[HSE06] α-aluminium oxide (R-3c, #167), Cl-on-O substitution paired with a C-on-Al substitution, in its lowest form at each charge (remark: the supercell may bias an open shell's anisotropy; not checked against measurements): transition level above the valence band top at a hydrostatic volume change of -1.5% (+1/0) = 4.736 eV, transition level above the valence band top at a hydrostatic volume change of +1.5% (+1/0) = 4.675 eV, transition level above the valence band top at -2% biaxial strain in the (001) plane (+1/0) = 4.658 eV, transition level above the valence band top at +2% biaxial strain in the (001) plane (+1/0) = 4.492 eV, transition level above the valence band top at -1% strain under uniaxial stress along [100] in the most favourable orientation (+1/0) = 4.708 eV, transition level above the valence band top at +1% strain under uniaxial stress along [100] in the most favourable orientation (+1/0) = 4.669 eV
[HSE06] germanium, As–vacancy pair (E center), in its lowest form at each charge (remark: the spin is unsure): transition level above the valence band top at a hydrostatic volume change of -1.5% (0/-1) = 0.183 eV, transition level above the valence band top at a hydrostatic volume change of +1.5% (0/-1) = 0.179 eV, transition level above the valence band top at -2% biaxial strain in the (001) plane in the most favourable orientation (0/-1) = 0.233 eV, transition level above the valence band top at +2% biaxial strain in the (001) plane in the most favourable orientation (0/-1) = 0.061 eV, transition level above the valence band top at -1% strain under uniaxial stress along [110] in the most favourable orientation (0/-1) = 0.201 eV, transition level above the valence band top at +1% strain under uniaxial stress along [110] in the most favourable orientation (0/-1) = 0.153 eV
[HSE06] zinc(II) oxide, N-on-O substitution paired with an Al-on-Zn substitution, in its lowest form at each charge (remark: the pair may not be bound; not checked against measurements): transition level above the valence band top at a hydrostatic volume change of -1.5% (+1/0) = 0.617 eV, transition level above the valence band top at a hydrostatic volume change of +1.5% (+1/0) = 0.693 eV, transition level above the valence band top at -2% biaxial strain in the (001) plane (+1/0) = 0.491 eV, transition level above the valence band top at +2% biaxial strain in the (001) plane (+1/0) = 0.815 eV, transition level above the valence band top at -1% strain under uniaxial stress along [100] in the most favourable orientation (+1/0) = 0.613 eV, transition level above the valence band top at +1% strain under uniaxial stress along [100] in the most favourable orientation (+1/0) = 0.660 eV
[HSE06] ZrSiO4 (I41/amd), F on O's site next to P on Si's site, in its lowest form at each charge (remark: the pair may not be bound; not checked against measurements): transition level above the valence band top at a hydrostatic volume change of -1.5% (+2/0) = 3.896 eV, transition level above the valence band top at a hydrostatic volume change of +1.5% (+2/0) = 3.883 eV, transition level above the valence band top at -2% biaxial strain in the (001) plane (+2/0) = 3.839 eV, transition level above the valence band top at +2% biaxial strain in the (001) plane (+2/0) = 3.933 eV, transition level above the valence band top at -1% strain under uniaxial stress along [100] in the most favourable orientation (+2/0) = 3.885 eV, transition level above the valence band top at +1% strain under uniaxial stress along [100] in the most favourable orientation (+2/0) = 3.907 eV
[HSE06] beta-trisilicon tetranitride (P63/m, #176), Hf-on-Si substitution paired with a C-on-Si substitution, in its lowest form at each charge (remark: the supercell may bias an open shell's anisotropy; its two charges lie on unlike sites or axes; not checked against measurements): transition level above the valence band top at a hydrostatic volume change of -1.5% (+1/0) = 0.657 eV, transition level above the valence band top at a hydrostatic volume change of +1.5% (+1/0) = 0.747 eV, transition level above the valence band top at -2% biaxial strain in the (001) plane (+1/0) = 0.703 eV, transition level above the valence band top at +2% biaxial strain in the (001) plane (+1/0) = 0.726 eV, transition level above the valence band top at -1% strain under uniaxial stress along [100] in the most favourable orientation (+1/0) = 0.748 eV, transition level above the valence band top at +1% strain under uniaxial stress along [100] in the most favourable orientation (+1/0) = 0.673 eV
[HSE06] hafnium orthosilicate (I41/amd, #141), Si on the Hf site paired with a La-on-Hf substitution, in its lowest form at each charge (remark: the pair may not be bound; the supercell may bias an open shell's anisotropy; not checked against measurements): transition level above the valence band top at a hydrostatic volume change of -1.5% (-2/-3) = 6.010 eV, transition level above the valence band top at a hydrostatic volume change of +1.5% (-2/-3) = 5.652 eV, transition level above the valence band top at +2% biaxial strain in the (001) plane (-2/-3) = 5.647 eV, transition level above the valence band top at -1% strain under uniaxial stress along [100] in the most favourable orientation (-2/-3) = 5.886 eV, transition level above the valence band top at +1% strain under uniaxial stress along [100] in the most favourable orientation (-2/-3) = 5.778 eV
[HSE06] monoclinic gallia, Si-on-Ga substitution paired with a Li-on-Ga substitution, in its lowest form at each charge (remark: the supercell may bias an open shell's anisotropy; not checked against measurements): transition level above the valence band top at a hydrostatic volume change of -1.5% (+1/0) = 1.114 eV, transition level above the valence band top at a hydrostatic volume change of +1.5% (+1/0) = 1.130 eV, transition level above the valence band top at -2% biaxial strain in the (001) plane (+1/0) = 1.102 eV, transition level above the valence band top at +2% biaxial strain in the (001) plane (+1/0) = 1.036 eV, transition level above the valence band top at -1% strain under uniaxial stress along [100] (+1/0) = 1.127 eV, transition level above the valence band top at +1% strain under uniaxial stress along [100] (+1/0) = 1.115 eV
[HSE06] zinc blende ZnS (F-43m, #216), Cr-on-Zn substitution, in its lowest form at each charge (remark: not checked against measurements): transition level above the valence band top at a hydrostatic volume change of -1.5% (0/-1) = 2.698 eV, transition level above the valence band top at a hydrostatic volume change of +1.5% (0/-1) = 2.701 eV, transition level above the valence band top at -2% biaxial strain in the (001) plane in the most favourable orientation (0/-1) = 2.681 eV, transition level above the valence band top at +2% biaxial strain in the (001) plane in the most favourable orientation (0/-1) = 2.691 eV, transition level above the valence band top at -1% strain under uniaxial stress along [110] in the most favourable orientation (0/-1) = 2.670 eV, transition level above the valence band top at +1% strain under uniaxial stress along [110] in the most favourable orientation (0/-1) = 2.698 eV
[HSE06] gallium(III) nitride, Mn-on-Ga substitution paired with a Li-on-Ga substitution, in its lowest form at each charge (remark: not checked against measurements): transition level above the valence band top at a hydrostatic volume change of -1.5% (-1/-2) = 1.907 eV, transition level above the valence band top at a hydrostatic volume change of +1.5% (-1/-2) = 1.800 eV, transition level above the valence band top at -2% biaxial strain in the (001) plane (-1/-2) = 1.833 eV, transition level above the valence band top at +2% biaxial strain in the (001) plane (-1/-2) = 1.687 eV, transition level above the valence band top at -1% strain under uniaxial stress along [100] in the most favourable orientation (-1/-2) = 1.828 eV, transition level above the valence band top at +1% strain under uniaxial stress along [100] in the most favourable orientation (-1/-2) = 1.830 eV
[HSE06] rhombohedral LaAlO3 (R-3c), Ni on Al's site, in its lowest form at each charge (remark: rough, as the host's stress is far from linear; the supercell may bias an open shell's anisotropy; not checked against measurements): transition level above the valence band top at a hydrostatic volume change of -1.5% (+1/0) = 1.324 eV, transition level above the valence band top at a hydrostatic volume change of +1.5% (+1/0) = 1.213 eV, transition level above the valence band top at +2% biaxial strain in the (001) plane (+1/0) = 1.069 eV, transition level above the valence band top at -1% strain under uniaxial stress along [100] in the most favourable orientation (+1/0) = 1.169 eV, transition level above the valence band top at +1% strain under uniaxial stress along [100] in the most favourable orientation (+1/0) = 1.204 eV
[HSE06] monoclinic hafnium dioxide, Ti-on-Hf substitution paired with a Ba-on-Hf substitution, in its lowest form at each charge (remark: the supercell may bias an open shell's anisotropy; not checked against measurements): transition level above the valence band top at a hydrostatic volume change of -1.5% (-2/-3) = 4.560 eV, transition level above the valence band top at a hydrostatic volume change of +1.5% (-2/-3) = 4.425 eV, transition level above the valence band top at -2% biaxial strain in the (001) plane (-2/-3) = 4.748 eV, transition level above the valence band top at +2% biaxial strain in the (001) plane (-2/-3) = 4.280 eV, transition level above the valence band top at -1% strain under uniaxial stress along [100] (-2/-3) = 4.562 eV, transition level above the valence band top at +1% strain under uniaxial stress along [100] (-2/-3) = 4.427 eV
[HSE06] aluminium arsenide, Si-on-Al substitution paired with an O-on-As substitution, in its lowest form at each charge (remark: not checked against measurements): transition level above the valence band top at a hydrostatic volume change of -1.5% (+1/0) = 0.645 eV, transition level above the valence band top at a hydrostatic volume change of +1.5% (+1/0) = 0.690 eV, transition level above the valence band top at +2% biaxial strain in the (001) plane in the most favourable orientation (+1/0) = 0.561 eV, transition level above the valence band top at -1% strain under uniaxial stress along [110] in the most favourable orientation (+1/0) = 0.595 eV, transition level above the valence band top at +1% strain under uniaxial stress along [110] in the most favourable orientation (+1/0) = 0.639 eV